Computed values

Pb3Ge7C2 (Cm)
functional: rSCAN
DOS near EF (about ±0.4 eV): 0.317 states/eV per atom